Calculated properties

defect complex of C_O and H near the interface of amorphous Al2O3 on amorphous InGaZnO4, in the amorphous InGaZnO4, 1.2 Å away from interface 1
functional: HISS
remark: one site in one model; its depth differs with its charge; not checked against measurements
binding energy (positive if bound) relative to a free H atom (charge -1 before and after): 3.20 eV

defect complex of C_O and H near the interface of amorphous Al2O3 on amorphous InGa3Zn2O8, in the amorphous InGa3Zn2O8, 5.9 Å away from interface 1
functional: r2SCAN
remark: one site in one model; includes a wider rearrangement of the stack; an unsure charge correction; the passivant doesn't stay bonded at the defect; its depth differs with its charge; not checked against measurements
binding energy (positive if bound) relative to a free H atom (Fermi level at the VBM of amorphous InGa3Zn2O8): 4.39 eV
binding energy (positive if bound) relative to a free H atom (Fermi level at mid-gap of amorphous InGa3Zn2O8): 3.54 eV
binding energy (positive if bound) relative to a free H atom (Fermi level at the CBM of amorphous InGa3Zn2O8): 2.68 eV

near-interface V_O–H defect in the Al2O3/GaN(0001) stack, amorphous Al2O3 on GaN(000-1) (N face), interface no. 2, 1.1 Å from the interface into the Al2O3
functional: r2SCAN
remark: one site in one model; the passivant doesn't stay bonded at the defect; includes a wider rearrangement of the stack; its depth differs with its charge; not checked against measurements
binding energy (positive if bound) relative to a free H atom (charge +1 before and after): 3.87 eV

B on Si's site with added H near the interface of SiO2 on Si0.75Ge0.25(001) strained to Si, d_int = 3.5 Å (in Si0.75Ge0.25, from interface #1)
functional: r2SCAN
remark: one site in one model; not checked against measurements
binding energy (positive if bound) relative to a free H atom (charge -1 before and after): 1.22 eV
binding energy (positive if bound) relative to a free H atom (Fermi level at the VBM of Si0.75Ge0.25): 1.99 eV
binding energy (positive if bound) relative to a free H atom (Fermi level at mid-gap of Si0.75Ge0.25): 1.70 eV
binding energy (positive if bound) relative to a free H atom (Fermi level at the CBM of Si0.75Ge0.25): 1.42 eV

Si-site P complexed with H in the vicinity of the Si(001)–Si2N2O interface, 3.5 Å from interface 1 on the Si side
functional: r2SCAN
remark: one site in one model; includes a wider rearrangement of the stack; an unsure charge correction; not checked against measurements
binding energy (positive if bound) relative to a free H atom (charge +1 before and after): 2.96 eV
binding energy (positive if bound) relative to a free H atom (Fermi level at the VBM of Si): 3.38 eV
binding energy (positive if bound) relative to a free H atom (Fermi level at mid-gap of Si): 3.00 eV
binding energy (positive if bound) relative to a free H atom (Fermi level at the CBM of Si): 2.96 eV

P on C's site with added H near the SiO2/4H-SiC(11-20) interface, distance 2.1 Å from interface 1 into 4H-SiC
functional: r2SCAN
remark: one site in one model; not checked against measurements
binding energy (positive if bound) relative to a free H atom (charge 0 before and after): 2.42 eV
binding energy (positive if bound) relative to a free H atom (charge -1 before and after): 0.85 eV
binding energy (positive if bound) relative to a free H atom (Fermi level at mid-gap of 4H-SiC): 2.42 eV
binding energy (positive if bound) relative to a free H atom (Fermi level at the CBM of 4H-SiC): 1.76 eV

W on Ga's site with added H near the interface of amorphous SiO2 on amorphous InGaZnO4, 0.3 Å into the amorphous InGaZnO4 from interface 1
functional: HSE06
remark: one site in one model; the passivant doesn't stay bonded at the defect; an unsure charge correction; its depth differs with its charge; not checked against measurements
binding energy (positive if bound) relative to a free H atom (Fermi level at the VBM of amorphous InGaZnO4): 5.40 eV
binding energy (positive if bound) relative to a free H atom (Fermi level at mid-gap of amorphous InGaZnO4): 4.09 eV

H-decorated V_O near the interface of HfO2/SiO2/Si(001), model 2, 0.0 Å beneath the top (001) surface of Si in contact with SiO2, interface 1
functional: HISS
remark: one site in one model; not checked against measurements
binding energy (positive if bound) relative to a free H atom (charge 0 before and after): 1.47 eV
binding energy (positive if bound) relative to a free H atom (Fermi level at the VBM of Si): 2.52 eV
binding energy (positive if bound) relative to a free H atom (Fermi level at mid-gap of Si): 1.82 eV
binding energy (positive if bound) relative to a free H atom (Fermi level at the CBM of Si): 1.68 eV

oxygen vacancy with incorporated hydrogen near the interface between amorphous Al2O3 and the amorphous SiO2 beneath it, in the amorphous Al2O3, 2.6 Å away from interface 1
functional: r2SCAN
remark: one site in one model; includes a wider rearrangement of the stack; not checked against measurements
binding energy (positive if bound) relative to a free H atom (charge 0 before and after): 2.67 eV

N dangling bond plus added H (two Si back-bonds) near the Si3N4/GaN polar-face interfaces, amorphous Si3N4 on GaN(0001) (Ga face), interface no. 1, 5.4 Å from the interface into the Si3N4
functional: HISS
remark: one site in one model; a lower structure may be missing; a form with H as a separate proton is probably lower; not checked against measurements
binding energy (positive if bound) relative to a free H atom (charge 0 before and after): 4.90 eV
binding energy (positive if bound) relative to a free H atom (Fermi level at the VBM of GaN): 2.99 eV

near-interface V_O–H defect in the m-HfO2(001)/a-SiO2 stack, d = 5.9 Å from interface 1 into m-HfO2
functional: HSE06
remark: one site in one model; the passivant doesn't stay bonded at the defect; its depth differs with its charge; not checked against measurements
binding energy (positive if bound) relative to a free H atom (charge +2 before and after): 1.27 eV
binding energy (positive if bound) relative to a free H atom (Fermi level at the VBM of monoclinic HfO2): 4.73 eV

O vacancy near the SiO2-on-Si(001) interface after H addition to the defect, 0.3 Å from interface 1 on the Si side
functional: r2SCAN
remark: one site in one model; its depth differs with its charge; not checked against measurements
binding energy (positive if bound) relative to a free H atom (charge 0 before and after): 1.35 eV
binding energy (positive if bound) relative to a free H atom (Fermi level at the CBM of Si): 1.35 eV

Si on Ga's site with added H near the interface of Al2O3 on cation-terminated In0.5Ga0.5As(001), 3.7 Å into the In0.5Ga0.5As from interface 1, the upper cation-terminated (001) face of In0.5Ga0.5As against Al2O3
functional: HISS
remark: one site in one model; the passivant doesn't stay bonded at the defect; includes a wider rearrangement of the stack; not checked against measurements
binding energy (positive if bound) relative to a free H atom (Fermi level at the VBM of In0.5Ga0.5As): 2.00 eV
binding energy (positive if bound) relative to a free H atom (Fermi level at mid-gap of In0.5Ga0.5As): 1.58 eV

defect complex of N_O and H near the interface of amorphous Al2O3 on amorphous InGaZn4O7, in the amorphous InGaZn4O7, 2.2 Å away from interface 1
functional: r2SCAN
remark: one site in one model; includes a wider rearrangement of the stack; the passivant doesn't stay bonded at the defect; its depth differs with its charge; not checked against measurements
binding energy (positive if bound) relative to a free H atom (charge +5 before and after): 3.89 eV
binding energy (positive if bound) relative to a free H atom (charge +2 before and after): 3.88 eV

indium vacancy with incorporated hydrogen near the interface between amorphous HfO2 and the amorphous In2O3 beneath it, in the amorphous In2O3, 0.8 Å away from interface 1
functional: HISS
remark: one site in one model; the carrier is trapped on other atoms nearby; not checked against measurements
binding energy (positive if bound) relative to a free H atom (charge 0 before and after): 5.13 eV

Zn vacancy with added H near the interface of amorphous Al2O3 on ZnO(11-20), d_int = 2.3 Å (in ZnO, from interface #1)
functional: r2SCAN
remark: one site in one model; the defect moves or rebonds away from this site; not checked against measurements
binding energy (positive if bound) relative to a free H atom (charge +2 before and after): 4.86 eV